Relaxed structures from a DFT study of these cases:
- C on Si's site with added H near the interface of HfO2 on Si(001)
- C on Si's site near the interface of HfO2 on Si(001)

They can include metastable forms and reference structures, such as a clean host or a free molecule. Learned potentials proposed many of the starting structures, and made any amorphous part.

A periodic cell (CH4Hf39O90Si103, charge +1, net moment 1 μB), relaxed in r2SCAN:
237
Lattice="10.8885 0 0 0 10.8885 0 -0.3885 -0.5417 31.6355" pbc="T T T"
O 1.33 9.34 0.17
O 1.19 4.144 0.297
Si 7.64 8.389 0.397
Si 0.163 10.474 0.399
Si 5.367 10.721 0.436
Si 2.409 3.074 0.553
Si 5.832 4.972 0.724
Si 10.865 5.189 0.653
Si 2.393 8.213 0.701
Si 7.444 3.175 0.753
Si 1.233 1.312 1.683
Si 9.328 9.481 1.709
Si 6.528 1.343 1.87
Si 9.299 4.031 1.936
Si 3.978 4.107 1.942
Si 6.691 6.796 1.903
Si 3.927 9.506 1.885
Si 1.133 6.746 1.984
Si 8.009 -0.018 3.13
Si 2.545 0.016 3.188
Si 10.722 2.603 3.154
Si 5.276 8.126 3.238
Si 10.623 8.154 3.223
Si 5.211 2.664 3.317
Si 2.582 5.44 3.288
Si 8.043 5.473 3.31
Si 1.182 4.014 4.544
Si 1.152 9.527 4.542
Si 6.656 9.516 4.543
Si 9.349 1.31 4.557
Si 6.626 4.074 4.605
Si 3.906 6.809 4.637
Si 3.857 1.313 4.652
Si 9.371 6.806 4.675
Si 5.277 -0.049 5.948
Si 8.005 2.693 5.94
Si 2.514 8.169 5.947
Si 10.689 -0.03 5.951
Si 2.503 2.694 5.985
Si 5.261 5.43 5.986
Si 10.749 5.395 5.951
Si 7.971 8.172 5.972
Si 1.134 1.337 7.334
Si 6.625 1.334 7.304
Si 3.887 4.057 7.328
Si 9.371 4.053 7.309
Si 1.192 6.772 7.323
Si 6.618 6.814 7.334
Si 3.9 9.49 7.314
Si 9.335 9.512 7.335
Si 8.004 5.434 8.647
Si 2.533 -0.024 8.653
Si 7.967 -0.017 8.705
Si 5.259 2.69 8.682
Si 10.693 2.705 8.735
Si 2.545 5.417 8.714
Si 5.24 8.141 8.729
Si 10.696 8.131 8.678
Si 3.869 1.326 10.029
Si 6.639 4.089 9.994
Si 9.344 6.769 10.046
Si 1.187 9.499 10.008
Si 9.295 1.357 10.081
Si 1.205 4.05 10.098
Si 3.914 6.738 10.098
Si 6.585 9.54 10.086
Si 10.726 -0.007 11.362
Si 7.918 2.755 11.438
Si 10.712 5.419 11.436
Si 2.536 8.144 11.391
Si 7.931 8.106 11.393
Si 5.207 0.035 11.471
Si 2.591 2.68 11.48
Si 5.286 5.335 11.458
Si 9.313 9.526 12.622
Si 1.172 1.326 12.791
Si 6.373 1.612 12.831
Si 9.332 4.072 12.795
Si 1.252 6.746 12.757
Si 6.603 6.733 12.808
Si 3.855 9.491 12.791
Si 4.1 3.856 12.913
Si 7.906 0.125 13.827
Si 10.674 8.151 13.996
C 5.24 2.701 14.08
Si 2.697 5.352 14.122
Si 2.577 0.034 14.188
Si -0.155 2.734 14.168
Si 7.905 5.321 14.212
Si 5.189 8.082 14.16
Si 6.648 9.608 15.137
Si 9.222 1.338 15.316
Si 4.133 1.539 15.301
Si 6.344 3.817 15.36
Si 9.402 6.734 15.425
Si 1.142 9.459 15.445
Si 1.274 4.097 15.503
Si 3.904 6.718 15.668
Si 8.075 8.357 16.445
Si 10.312 -0.282 16.558
Si 5.514 0.065 16.675
Si 7.59 2.318 16.705
Si 0.316 5.88 16.722
Si 1.964 7.634 16.673
Si 2.901 2.944 16.811
Si 5.095 5.122 17.072
O 9.166 9.478 17.177
O 6.636 1.101 17.329
O 6.9 7.7 17.305
O 3.944 3.999 17.604
H 8.178 3.082 17.837
O 4.826 10.023 17.833
O 10.561 0.416 18.02
O 2.312 2.107 18.07
H 2.131 8.033 18.087
O 0.014 5.413 18.231
O 5.803 5.642 18.451
Hf 5.977 7.985 19.072
Hf 9.238 10.216 19.31
Hf 1.012 1.38 19.427
O 7.738 8.949 19.388
O 3.919 7.874 19.537
O 1.664 10.268 19.517
Hf 3.674 10.012 19.646
O 10.599 2.827 19.75
O 8.604 6.127 19.828
O 8.103 0.89 19.858
O 4.34 1.062 19.933
O 6.011 2.983 20.023
Hf 10.141 4.839 19.971
Hf 3.985 3.167 20.233
O 10.129 8.721 20.296
Hf 6.861 4.918 20.418
O 2.506 4.546 20.464
O 5.513 9.701 20.521
O 8.535 3.755 20.654
O 6.538 7.078 20.717
O 10.504 0.363 20.767
Hf 6.267 0.875 20.751
O 2.116 1.98 21.019
O 4.843 5.042 21.028
Hf 3.347 6.604 21.12
Hf 8.412 7.823 21.16
Hf 9.231 1.986 21.374
O 0.377 5.269 21.538
Hf 0.879 9.566 21.461
O 1.544 7.633 21.566
O 2.966 10.061 21.597
O 7.629 9.883 21.86
O 7.329 1.914 22.17
O 4.081 2.864 22.245
Hf 1.684 3.799 22.273
O 4.447 7.665 22.289
O 9.166 6.332 22.402
O -0.201 2.812 22.539
O 6.927 4.932 22.476
O 5.261 0.428 22.608
Hf 3.217 0.841 22.724
Hf 5.715 9.106 22.746
O 10.203 8.725 22.838
O 3.065 5.428 22.916
Hf 0.187 6.756 22.996
O 1.101 -0.256 23.243
Hf 5.051 4.522 23.217
O 7.436 7.951 23.22
O 9.249 0.755 23.378
O 2.059 2.242 23.654
Hf 8.639 9.745 23.701
Hf 7.862 5.997 24.005
Hf 0.233 1.468 24.079
Hf 6.811 1.483 24.087
O 0.892 5.029 24.05
O 1.663 7.718 24.334
O 6.031 3.248 24.395
O 6.696 10.348 24.418
O 3.331 -0.272 24.47
O 5.752 5.987 24.501
O 4.999 8.579 24.733
O 9.96 6.646 24.828
Hf 2.645 5.979 24.941
O 3.691 4.225 25.08
O 8.571 4.413 25.203
Hf 1.683 9.566 25.258
O 0.277 2.85 25.531
O 5.145 1.332 25.569
O 8.023 1.508 25.75
O 8.891 9.608 25.689
O 0.756 0.392 25.784
Hf 10.54 4.792 25.76
O 7.677 7.038 25.827
Hf 4.813 10.267 25.879
Hf 5.702 7.247 26.091
Hf 4.4 2.982 26.407
O 1.436 5.648 26.537
O 3.685 6.824 26.48
Hf 9.437 7.763 26.562
O 0.378 8.698 26.726
Hf 7.818 3.284 26.838
O 3.084 9.48 26.773
O 5.955 4.179 26.895
O 6.253 9.19 27.035
Hf 8.038 -0.142 27.299
O 2.531 2.686 27.343
O 9.797 3.374 27.349
Hf 0.505 1.819 27.355
O 9.917 5.982 27.502
O 4.521 0.321 27.926
O 9.848 0.484 27.856
O 7.12 1.692 28.002
Hf 2.351 6.657 28.109
O 6.145 6.725 28.108
O 8.921 8.888 28.206
O 1.458 0.212 28.547
O 7.846 4.316 28.736
O 3.696 5.284 28.676
Hf -0.045 9.712 28.69
O 4.755 2.944 28.774
Hf 3.15 9.924 28.791
Hf 5.876 4.881 28.881
Hf 10.108 4.617 29.016
O 1.671 8.455 28.995
O 0.551 2.968 29.089
O 6.965 -0.451 29.18
Hf 2.526 3.615 29.158
O 1.22 5.36 29.179
Hf 6.396 8.473 29.169
Hf 5.662 1.157 29.268
O 4.419 8.455 29.252
O 7.497 7.363 30.509
O 10.222 10.232 30.515
O 4.456 -0.017 30.654
O 2.785 2.441 30.758
O 5.377 4.859 30.803
H 7.269 2.282 30.913
O 9.783 5.112 30.912
H 2.657 6.98 31.19
O 6.102 9.034 31.609

A periodic cell (CH4Hf39O90Si103, charge +2), relaxed in r2SCAN:
237
Lattice="10.8885 0 0 0 10.8885 0 -0.3885 -0.5417 31.6355" pbc="T T T"
O 1.337 9.343 0.174
O 1.192 4.143 0.307
Si 7.647 8.394 0.398
Si 0.167 10.474 0.394
Si 5.376 10.727 0.436
Si 2.414 3.075 0.549
Si 10.868 5.19 0.649
Si 5.838 4.972 0.721
Si 2.402 8.215 0.695
Si 7.452 3.178 0.751
Si 1.237 1.313 1.676
Si 9.335 9.483 1.708
Si 6.535 1.348 1.872
Si 9.302 4.035 1.936
Si 3.984 4.108 1.939
Si 6.696 6.798 1.9
Si 3.933 9.51 1.88
Si 1.139 6.749 1.977
Si 8.016 -0.016 3.13
Si 10.73 2.604 3.15
Si 2.548 0.017 3.183
Si 5.281 8.129 3.235
Si 10.63 8.156 3.221
Si 5.218 2.668 3.317
Si 2.588 5.443 3.283
Si 8.047 5.475 3.31
Si 9.352 1.317 4.55
Si 1.184 4.021 4.535
Si 1.154 9.534 4.535
Si 6.657 9.522 4.538
Si 3.857 1.319 4.644
Si 6.627 4.081 4.602
Si 3.907 6.816 4.63
Si 9.372 6.813 4.67
Si 5.278 -0.043 5.946
Si 8.007 2.698 5.939
Si 10.751 5.399 5.949
Si 2.516 8.175 5.946
Si 10.692 -0.024 5.951
Si 2.505 2.7 5.983
Si 5.262 5.437 5.986
Si 7.973 8.178 5.973
Si 1.132 1.349 7.327
Si 6.622 1.344 7.296
Si 3.883 4.069 7.32
Si 9.369 4.062 7.302
Si 1.189 6.783 7.316
Si 6.614 6.825 7.33
Si 3.899 9.501 7.308
Si 9.331 9.524 7.33
Si 8.002 5.441 8.648
Si 2.533 -0.015 8.654
Si 7.963 -0.006 8.706
Si 5.257 2.7 8.681
Si 10.691 2.715 8.736
Si 2.541 5.425 8.714
Si 10.694 8.141 8.679
Si 5.239 8.152 8.73
Si 3.862 1.344 10.023
Si 6.629 4.102 9.988
Si 9.337 6.782 10.04
Si 1.179 9.515 10.002
Si 9.286 1.373 10.076
Si 1.198 4.062 10.093
Si 3.907 6.752 10.09
Si 6.577 9.555 10.083
Si 10.718 0.005 11.363
Si 7.909 2.77 11.443
Si 10.705 5.432 11.438
Si 7.925 8.12 11.395
Si 2.528 8.156 11.39
Si 5.2 0.05 11.476
Si 2.584 2.693 11.483
Si 5.279 5.35 11.458
Si 9.309 9.536 12.621
Si 1.161 1.34 12.784
Si 6.361 1.63 12.829
Si 9.323 4.089 12.791
Si 6.596 6.748 12.803
Si 1.244 6.759 12.754
Si 3.842 9.507 12.783
Si 4.092 3.874 12.907
Si 7.903 0.135 13.83
Si 10.668 8.162 14.001
C 5.233 2.718 14.084
Si 2.687 5.37 14.122
Si 2.566 0.047 14.19
Si -0.167 2.746 14.173
Si 7.893 5.335 14.218
Si 5.177 8.095 14.163
Si 6.622 9.632 15.128
Si 9.208 1.356 15.321
Si 4.117 1.563 15.281
Si 6.337 3.835 15.361
Si 9.386 6.749 15.422
Si 1.132 9.473 15.447
Si 1.26 4.113 15.493
Si 3.894 6.733 15.668
Si 8.049 8.377 16.457
Si 10.298 -0.269 16.564
Si 5.484 0.092 16.673
Si 7.576 2.336 16.717
Si 0.306 5.897 16.734
Si 1.959 7.653 16.681
Si 2.886 2.955 16.815
Si 5.087 5.136 17.079
O 9.146 9.492 17.166
O 6.609 1.123 17.32
O 6.86 7.722 17.291
O 3.933 4.011 17.585
H 8.166 3.093 17.85
O 4.76 10.062 17.798
O 10.553 0.414 18.024
O 2.295 2.103 18.053
H 2.134 8.049 18.093
O 0.014 5.41 18.232
O 5.796 5.651 18.453
Hf 5.982 7.959 19.105
Hf 9.239 10.208 19.321
Hf 1.015 1.376 19.436
O 7.756 8.918 19.382
O 3.923 7.864 19.535
O 1.662 10.263 19.511
Hf 3.672 10.005 19.642
O 10.598 2.82 19.746
O 8.601 6.11 19.823
O 8.101 0.881 19.855
O 4.342 1.054 19.937
O 6.02 2.976 20.02
Hf 10.14 4.827 19.981
Hf 3.997 3.157 20.262
O 10.142 8.709 20.29
Hf 6.872 4.902 20.443
O 2.515 4.536 20.47
O 5.526 9.688 20.489
O 8.543 3.743 20.674
O 6.55 7.062 20.743
O 10.506 0.354 20.768
Hf 6.267 0.861 20.752
O 2.122 1.975 21.021
O 4.852 5.03 21.042
Hf 3.345 6.59 21.127
Hf 8.431 7.816 21.17
Hf 9.232 1.97 21.386
O 0.384 5.258 21.538
Hf 0.883 9.552 21.46
O 1.549 7.62 21.567
O 2.967 10.05 21.59
O 7.641 9.862 21.85
O 7.326 1.897 22.173
O 4.098 2.842 22.261
Hf 1.683 3.789 22.281
O 4.447 7.662 22.286
O 9.169 6.312 22.399
O -0.197 2.801 22.541
O 6.934 4.907 22.491
O 5.262 0.396 22.602
Hf 3.22 0.819 22.73
O 10.199 8.708 22.826
Hf 5.725 9.087 22.752
O 3.07 5.418 22.92
Hf 0.19 6.744 22.999
O 1.102 -0.272 23.244
Hf 5.055 4.51 23.233
O 7.449 7.942 23.229
O 9.255 0.745 23.373
O 2.063 2.228 23.653
Hf 8.645 9.736 23.705
Hf 7.869 5.987 24.011
Hf 0.237 1.455 24.082
Hf 6.813 1.474 24.094
O 0.895 5.016 24.05
O 1.662 7.706 24.335
O 6.037 3.24 24.417
O 6.708 10.338 24.415
O 3.332 -0.291 24.471
O 5.757 5.981 24.501
O 5.009 8.569 24.731
O 9.962 6.636 24.827
Hf 2.648 5.97 24.944
O 3.695 4.216 25.08
O 8.577 4.402 25.202
Hf 1.684 9.552 25.262
O 0.282 2.838 25.532
O 5.144 1.316 25.56
O 8.032 1.498 25.746
O 8.903 9.597 25.688
O 0.759 0.379 25.785
Hf 10.544 4.779 25.76
O 7.681 7.024 25.834
Hf 4.816 10.255 25.88
Hf 5.706 7.237 26.094
Hf 4.407 2.972 26.403
O 1.438 5.635 26.537
O 3.687 6.817 26.48
Hf 9.44 7.751 26.565
O 0.384 8.683 26.734
Hf 7.819 3.279 26.835
O 3.089 9.466 26.775
O 5.955 4.177 26.896
O 6.26 9.182 27.033
Hf 8.045 -0.147 27.296
O 2.537 2.678 27.34
O 9.799 3.363 27.348
Hf 0.51 1.809 27.357
O 9.922 5.971 27.502
O 4.523 0.316 27.922
O 9.853 0.474 27.856
O 7.12 1.686 27.992
Hf 2.346 6.647 28.107
O 6.147 6.72 28.11
O 8.922 8.879 28.206
O 1.462 0.203 28.549
O 7.848 4.308 28.735
O 3.697 5.282 28.678
Hf -0.041 9.703 28.687
O 4.757 2.94 28.773
Hf 3.154 9.914 28.788
Hf 5.878 4.876 28.878
Hf 10.109 4.605 29.013
O 1.68 8.446 29.001
O 0.556 2.959 29.089
O 6.973 -0.453 29.177
Hf 2.531 3.61 29.152
O 1.22 5.352 29.181
Hf 6.412 8.47 29.162
Hf 5.665 1.151 29.261
O 4.438 8.466 29.268
O 7.506 7.366 30.514
O 10.221 10.227 30.514
O 4.468 -0.005 30.662
O 2.791 2.442 30.759
O 5.378 4.858 30.803
H 7.286 2.281 30.916
O 9.781 5.106 30.912
H 2.67 6.984 31.186
O 6.115 9.042 31.626

A periodic cell (CH4Hf39O90Si103), relaxed in r2SCAN:
237
Lattice="10.8885 0 0 0 10.8885 0 -0.3885 -0.5417 31.6355" pbc="T T T"
O 1.371 9.399 0.158
O 1.215 4.195 0.287
Si 7.662 8.425 0.404
Si 0.18 10.509 0.399
Si 5.397 10.759 0.458
Si 2.418 3.11 0.566
Si 5.851 5.007 0.724
Si 10.878 5.227 0.65
Si 2.42 8.263 0.704
Si 7.467 3.213 0.757
Si 1.243 1.352 1.689
Si 9.353 9.518 1.715
Si 6.558 1.385 1.888
Si 9.321 4.071 1.943
Si 3.997 4.152 1.942
Si 6.709 6.834 1.902
Si 3.951 9.549 1.897
Si 1.15 6.793 1.975
Si 8.045 0.025 3.14
Si 2.568 0.065 3.192
Si 10.745 2.649 3.164
Si 5.304 8.17 3.244
Si 10.653 8.199 3.229
Si 5.239 2.72 3.32
Si 2.603 5.494 3.285
Si 8.067 5.521 3.31
Si 1.21 4.065 4.549
Si 6.686 9.56 4.549
Si 9.382 1.353 4.573
Si 6.657 4.126 4.615
Si 3.93 6.86 4.644
Si 1.18 9.578 4.551
Si 3.881 1.375 4.651
Si 9.394 6.852 4.677
Si 5.315 0.023 5.929
Si 8.043 2.745 5.944
Si 10.774 5.447 5.948
Si 10.727 0.022 5.967
Si 2.529 2.747 5.991
Si 5.286 5.48 5.989
Si 2.549 8.232 5.952
Si 8.002 8.215 5.976
Si 6.661 1.392 7.309
Si 3.919 4.104 7.339
Si 9.415 4.096 7.322
Si 1.219 6.827 7.315
Si 6.646 6.859 7.343
Si 3.937 9.588 7.3
Si 9.363 9.562 7.34
Si 1.172 1.394 7.361
Si 8.025 5.453 8.643
Si 8.01 0.048 8.701
Si 2.594 0.059 8.678
Si 5.293 2.736 8.688
Si 2.569 5.475 8.698
Si 10.729 8.184 8.668
Si 5.282 8.251 8.684
Si 10.739 2.76 8.766
Si 6.662 4.114 10.023
Si 9.371 6.797 10.011
Si 3.925 6.875 10.007
Si 1.221 9.571 9.989
Si 3.935 1.402 10.101
Si 9.32 1.413 10.111
Si 1.272 4.107 10.135
Si 6.621 9.623 10.085
Si 5.321 5.535 11.312
Si 7.987 8.17 11.322
Si -0.086 0.069 11.36
Si 10.72 5.457 11.416
Si 2.544 8.204 11.362
Si 5.256 0.079 11.53
Si 7.911 2.757 11.498
Si 2.711 2.799 11.562
Si 9.442 9.486 12.558
Si 1.224 6.824 12.722
Si 6.649 6.823 12.723
Si 1.259 1.399 12.817
Si 9.347 4.098 12.781
Si 3.876 9.505 12.784
Si 4.15 4.292 12.895
Si 6.544 1.47 13.011
Si 8.064 -0.045 13.799
Si 10.686 8.145 13.987
Si 7.842 5.326 14.109
Si 2.612 5.519 14.107
Si 5.194 8.068 14.106
Si 2.63 0.043 14.191
Si -0.138 2.765 14.154
C 5.92 2.129 14.787
Si 5.783 4.051 14.767
Si 6.705 9.503 15.106
Si 9.242 1.319 15.267
Si 9.413 6.673 15.38
Si 1.122 9.497 15.428
Si 4.235 1.325 15.507
Si 1.335 4.09 15.484
Si 3.839 6.813 15.677
Si 7.206 1.964 16.227
Si 8.124 8.28 16.409
Si 10.286 -0.281 16.555
Si 5.521 -0.226 16.748
Si 0.322 5.844 16.695
Si 1.896 7.683 16.689
Si 2.938 2.883 16.797
H 7.223 3.256 16.973
Si 5.007 5.132 16.982
O 9.171 9.445 17.167
O 6.678 0.832 17.33
O 6.992 7.588 17.302
O 3.956 3.959 17.593
O 4.95 9.699 17.947
O 10.542 0.383 18.035
O 2.283 2.121 18.084
H 2.052 8.081 18.105
O -0.018 5.385 18.206
O 5.763 5.616 18.36
Hf 5.945 7.909 18.966
Hf 9.191 10.179 19.291
Hf 0.994 1.338 19.416
O 7.669 8.932 19.376
O 1.651 10.233 19.541
O 3.885 7.797 19.555
Hf 3.657 9.925 19.703
O 10.591 2.797 19.758
O 8.577 6.094 19.823
O 8.076 0.859 19.86
O 4.327 0.99 19.87
Hf 10.121 4.81 19.943
O 5.971 2.938 20.021
Hf 3.947 3.113 20.202
O 10.069 8.696 20.307
Hf 6.822 4.881 20.384
O 2.469 4.497 20.454
O 8.502 3.719 20.602
O 5.46 9.658 20.616
Hf 6.243 0.825 20.75
O 6.487 7.028 20.664
O 10.474 0.331 20.762
O 2.102 1.926 21.019
O 4.806 4.997 20.997
Hf 3.321 6.56 21.116
Hf 8.335 7.781 21.125
Hf 9.204 1.96 21.35
O 0.34 5.242 21.525
Hf 0.836 9.542 21.466
O 1.51 7.607 21.56
O 2.941 10.018 21.631
O 7.593 9.878 21.864
O 7.307 1.892 22.154
O 4.052 2.831 22.227
Hf 1.648 3.766 22.255
O 4.421 7.605 22.305
O 6.898 4.918 22.444
O 9.132 6.328 22.397
O -0.235 2.783 22.535
O 5.23 0.431 22.623
Hf 3.186 0.825 22.731
Hf 5.666 9.08 22.74
O 3.035 5.374 22.911
O 10.194 8.716 22.865
Hf 0.154 6.735 22.983
O 1.076 -0.271 23.245
Hf 5.029 4.487 23.195
O 7.386 7.924 23.193
O 9.213 0.728 23.383
O 2.025 2.226 23.652
Hf 8.605 9.715 23.686
O 0.857 5.008 24.039
Hf 7.826 5.976 23.988
Hf 0.196 1.445 24.075
Hf 6.787 1.458 24.066
O 1.645 7.691 24.331
O 6.032 3.231 24.362
O 6.654 10.323 24.426
O 3.301 -0.284 24.48
O 5.72 5.959 24.491
O 4.951 8.554 24.742
O 9.93 6.628 24.821
Hf 2.619 5.943 24.926
O 3.67 4.19 25.083
O 8.54 4.396 25.187
Hf 1.656 9.543 25.249
O 0.245 2.829 25.526
O 5.119 1.328 25.565
O 7.995 1.489 25.742
Hf 10.507 4.774 25.749
O 8.86 9.591 25.68
O 0.731 0.372 25.783
O 7.643 7.025 25.809
Hf 4.799 10.255 25.871
Hf 5.667 7.224 26.083
Hf 4.361 2.957 26.424
O 1.404 5.616 26.522
O 3.654 6.788 26.475
Hf 9.406 7.75 26.548
O 0.351 8.676 26.716
Hf 7.782 3.27 26.821
O 3.064 9.452 26.769
O 5.921 4.166 26.881
O 6.23 9.178 27.031
Hf 8.01 -0.149 27.282
O 9.761 3.357 27.339
Hf 0.472 1.803 27.352
O 2.492 2.67 27.352
O 9.885 5.967 27.492
O 4.49 0.317 27.92
O 9.82 0.465 27.851
O 7.096 1.688 27.992
Hf 2.304 6.631 28.09
O 6.11 6.721 28.109
O 8.895 8.871 28.2
O 1.431 0.195 28.542
O 7.816 4.313 28.723
O 3.655 5.274 28.684
Hf -0.075 9.697 28.689
O 4.726 2.938 28.766
Hf 3.122 9.902 28.769
Hf 5.842 4.873 28.871
Hf 10.061 4.602 29.009
O 1.648 8.432 28.979
O 0.507 2.951 29.09
O 6.949 -0.45 29.162
Hf 2.48 3.606 29.165
O 1.177 5.344 29.165
Hf 6.395 8.473 29.169
Hf 5.636 1.15 29.264
O 4.422 8.488 29.286
O 7.511 7.394 30.513
O 10.214 10.234 30.513
O 4.486 0.028 30.682
O 2.775 2.447 30.761
O 5.388 4.878 30.795
H 7.287 2.313 30.917
O 9.776 5.12 30.905
H 2.686 7.033 31.191
O 6.128 9.071 31.62

A periodic cell (CH4Hf39O90Si103, charge -2), relaxed in r2SCAN:
237
Lattice="10.8885 0 0 0 10.8885 0 -0.3885 -0.5417 31.6355" pbc="T T T"
O 1.339 9.334 0.168
O 1.2 4.148 0.29
Si 7.641 8.387 0.407
Si 0.17 10.467 0.411
Si 5.378 10.726 0.459
Si 2.411 3.07 0.573
Si 5.837 4.969 0.737
Si 10.871 5.185 0.667
Si 2.4 8.215 0.729
Si 7.446 3.169 0.777
Si 1.236 1.307 1.705
Si 9.335 9.475 1.726
Si 6.538 1.336 1.904
Si 6.696 6.793 1.918
Si 3.936 9.508 1.909
Si 9.309 4.027 1.956
Si 3.984 4.101 1.961
Si 1.139 6.741 2.006
Si 2.551 0.013 3.217
Si 8.021 -0.025 3.161
Si 10.728 2.599 3.183
Si 10.63 8.147 3.249
Si 5.217 2.659 3.346
Si 2.59 5.435 3.314
Si 8.051 5.471 3.332
Si 5.285 8.122 3.264
Si 9.361 1.302 4.597
Si 1.194 4.006 4.582
Si 6.637 4.07 4.639
Si 1.161 9.521 4.579
Si 6.667 9.508 4.58
Si 3.864 1.308 4.691
Si 3.916 6.8 4.672
Si 9.379 6.799 4.71
Si 5.286 -0.056 5.981
Si 10.7 -0.037 5.988
Si 2.513 2.684 6.025
Si 8.017 2.686 5.974
Si 5.273 5.424 6.022
Si 10.758 5.389 5.985
Si 2.527 8.161 5.98
Si 7.983 8.162 6.009
Si 6.638 1.325 7.345
Si 1.147 1.324 7.385
Si 3.902 4.048 7.373
Si 9.385 4.044 7.355
Si 1.207 6.763 7.366
Si 6.634 6.804 7.382
Si 3.914 9.481 7.36
Si 9.347 9.504 7.38
Si 2.545 -0.04 8.69
Si 7.98 -0.024 8.737
Si 5.274 2.679 8.718
Si 2.561 5.408 8.748
Si 8.024 5.428 8.685
Si 10.711 8.12 8.71
Si 10.703 2.692 8.776
Si 5.256 8.131 8.768
Si 6.659 4.08 10.037
Si 3.883 1.308 10.073
Si 9.297 1.345 10.131
Si 1.224 4.041 10.142
Si 3.931 6.723 10.144
Si 9.367 6.76 10.093
Si 1.201 9.481 10.055
Si 6.6 9.539 10.132
Si 10.733 -0.028 11.389
Si 2.548 8.12 11.427
Si 7.958 8.102 11.417
Si 5.228 0.03 11.499
Si 2.611 2.672 11.503
Si 7.923 2.734 11.469
Si 5.296 5.318 11.485
Si 10.74 5.415 11.469
Si 9.335 9.508 12.674
Si 1.188 1.312 12.813
Si 9.352 4.059 12.82
Si 1.283 6.72 12.821
Si 6.624 6.72 12.829
Si 3.873 9.481 12.821
Si 6.381 1.599 12.89
Si 4.117 3.839 12.963
Si 7.915 0.121 13.777
Si 10.697 8.129 13.964
C 5.242 2.69 14.101
Si 2.734 5.318 14.116
Si 2.59 0.024 14.197
Si -0.134 2.72 14.173
Si 7.928 5.31 14.214
Si 5.217 8.072 14.156
Si 6.684 9.612 15.128
Si 9.218 1.315 15.291
Si 4.155 1.514 15.343
Si 6.349 3.803 15.359
Si 9.441 6.731 15.409
Si 1.141 9.443 15.425
Si 1.309 4.09 15.522
Si 3.93 6.691 15.658
Si 8.119 8.352 16.373
Si 10.322 10.597 16.5
Si 1.981 7.617 16.62
Si 5.559 0.043 16.658
Si 7.598 2.294 16.664
Si 0.339 5.88 16.673
Si 2.944 2.958 16.808
Si 5.125 5.111 17.037
O 9.191 9.473 17.18
O 6.986 7.678 17.304
O 6.66 1.086 17.357
O 3.989 3.998 17.665
H 8.203 3.068 17.788
O 4.92 9.973 17.876
O 10.588 0.421 17.985
H 2.162 8.033 18.032
O 2.384 2.18 18.157
O 0.008 5.43 18.206
O 5.84 5.648 18.43
Hf 5.981 8.016 18.969
Hf 9.238 10.222 19.249
Hf 1.002 1.378 19.373
O 7.709 8.995 19.392
O 3.92 7.884 19.533
O 1.67 10.277 19.515
Hf 3.68 10.007 19.623
O 10.6 2.835 19.742
O 8.103 0.893 19.844
O 8.61 6.158 19.832
O 4.316 1.067 19.935
Hf 10.144 4.856 19.915
O 5.974 2.992 20.007
Hf 3.936 3.175 20.096
Hf 6.832 4.952 20.339
O 10.106 8.742 20.284
O 2.474 4.558 20.434
O 8.509 3.771 20.575
O 5.484 9.733 20.564
O 10.497 0.374 20.744
Hf 6.257 0.909 20.719
O 6.516 7.108 20.658
O 2.084 1.976 21.004
O 4.815 5.064 20.967
Hf 3.346 6.62 21.081
Hf 8.377 7.831 21.119
Hf 9.227 2.016 21.311
Hf 0.865 9.584 21.436
O 0.352 5.273 21.519
O 1.526 7.645 21.549
O 2.956 10.076 21.594
O 7.596 9.912 21.878
O 7.338 1.943 22.133
O 4.03 2.906 22.177
Hf 1.681 3.798 22.228
O 4.438 7.663 22.279
O 6.899 4.975 22.423
O 9.147 6.357 22.404
O -0.217 2.815 22.524
O 5.262 0.496 22.603
Hf 3.219 0.888 22.664
Hf 5.689 9.131 22.71
O 10.188 8.738 22.837
O 3.05 5.433 22.894
Hf 0.171 6.763 22.969
Hf 5.034 4.525 23.148
O 1.071 -0.261 23.242
O 7.397 7.957 23.201
O 9.216 0.763 23.396
O 2.047 2.248 23.635
Hf 8.618 9.745 23.68
Hf 6.813 1.493 24.04
O 0.876 5.039 24.036
Hf 7.828 6.005 23.975
Hf 0.217 1.476 24.051
O 6.028 3.253 24.311
O 1.658 7.721 24.322
O 3.327 -0.248 24.438
O 6.652 10.363 24.418
O 5.721 5.981 24.486
O 4.97 8.579 24.725
O 9.948 6.652 24.82
Hf 2.634 5.971 24.913
O 3.671 4.214 25.073
O 8.546 4.42 25.19
Hf 1.678 9.585 25.212
O 0.253 2.855 25.514
O 5.136 1.365 25.567
Hf 10.519 4.801 25.741
O 8.849 9.611 25.679
O 0.751 0.406 25.771
O 7.991 1.512 25.75
O 7.654 7.043 25.809
Hf 4.813 10.286 25.841
Hf 5.679 7.252 26.072
Hf 4.362 2.983 26.415
O 1.419 5.642 26.52
O 3.666 6.814 26.473
Hf 9.422 7.772 26.538
O 0.354 8.717 26.691
O 3.076 9.492 26.741
Hf 7.797 3.282 26.825
O 5.933 4.168 26.881
O 6.233 9.196 27.027
Hf 8.012 -0.139 27.289
Hf 0.479 1.821 27.337
O 9.777 3.377 27.335
O 2.499 2.685 27.35
O 9.9 5.991 27.493
O 9.83 0.483 27.844
O 4.51 0.33 27.919
O 7.118 1.699 28.016
Hf 2.328 6.642 28.089
O 6.116 6.726 28.103
O 8.909 8.887 28.196
O 1.443 0.21 28.533
O 7.829 4.326 28.725
O 3.672 5.274 28.678
Hf -0.063 9.712 28.68
Hf 3.135 9.92 28.747
O 4.735 2.942 28.77
Hf 5.852 4.878 28.879
Hf 10.08 4.618 29.01
O 1.654 8.445 28.956
O 0.518 2.962 29.085
O 6.952 -0.454 29.168
Hf 2.491 3.607 29.173
O 1.196 5.353 29.166
Hf 6.383 8.472 29.175
Hf 5.648 1.156 29.276
O 4.404 8.47 29.253
O 7.49 7.366 30.508
O 10.235 10.215 30.514
O 4.483 0.003 30.671
O 2.769 2.433 30.76
O 5.389 4.846 30.802
H 7.247 2.267 30.928
O 9.789 5.096 30.912
H 2.662 6.989 31.207
O 6.103 9.034 31.601
